compound	symmetry	method	mean atomic volume [Å3/atom]
Ta3Ru	P4/mmm, #123	revTPSS	16.6